Within r2SCAN, Nb₂PdPt₉ (P4/mmm) is found to have an interband ε2 (3 eV) of 26 and an interband ε2 (5 eV) of 6.8.